Calculations on Li2PbTe2 (P-3m1) with r²SCAN yield a computed minimum direct band gap of 1.98 eV and a computed E_gap with SO coupling of 1.13 eV.